When GeSi3O8 (space group C2/m, no. 12) (6 GPa) is calculated with GW (G0W0 from PBE), the calculated minimum direct band gap is 6.937 eV.